When wurtzite Al0.75Sc0.25N with Zn on 2.08% of the cation sites and Si on 2.08% of the cation sites (stress-free, one quasi-random Al34Sc12SiZnN48 cell) is calculated with r2SCAN+rVV10, the average Born effective charge of Si perpendicular to the c axis is 3.21 e, the mean BEC of Si along c is 3.41 e, the average Born effective charge of N perpendicular to the c axis is -2.70 e and the mean BEC of N along c is -2.86 e.

When a Zn atom (with a share of the trapped electrons; neighbours O at 1.90, 1.98 and 2.20 Å; nearest metal Ga at 2.51 Å; 1.75 Å from the defect) at an O vacancy (charge 0; the missing O was bonded to 1 Ga and 3 Zn; nearest metals Ga at 1.6 Å, Zn at 1.7 Å, Zn at 2.5 Å, Zn at 2.6 Å and Zn at 3.7 Å) in a-InGaZnO<sub>4</sub> at a low density of 5.24 g/cm³ is calculated with HSE06 ΔSCF on r2SCAN geometries (remark: not checked against measurements; a learned potential made the glass), the Zn 2p chemical shift in binding energy, referenced to the average of all Zn sites in the defect-free film is -0.20 eV.

We ran binary-encounter-Bethe (BEB) theory on Hartree-Fock orbitals with an ωB97M-V threshold on gaseous GaMeCl2 (name: dichloro(methyl)gallium) (remark: not checked against measurements) and found that its total ionization cross section at an incident electron energy of 100 eV is 11.3 Å², its total ionization cross section at an incident electron energy of 200 eV is 8.97 Å², its total ionization cross section at an incident electron energy of 500 eV is 5.38 Å² and its total ionization cross section at an incident electron energy of 1000 eV is 3.33 Å².

We ran PBEsol on the band of the bend of OH bonded to Hf (mixed with the torsion of OH bonded to Si; Hf-O stretch of OH bonded to Hf; one mode per cell) at the reacting site after the step Hf-O-H* + HfCl4 → Hf-O-HfCl3* + HCl (earlier: HfCl4 binds at O-H and loses Cl as HCl, then H2O replaces the grafted group's Cl with OH, releasing HCl (three times)) on α-cristobalite SiO<sub>2</sub>(101) with a single-silanol density of 4.9 nm⁻² (simulation cell of 1.6 nm²) (remark: such values missed their lab check in r2SCAN+rVV10; the product may have lower forms) and found that its harm. freq. is 490 cm⁻¹.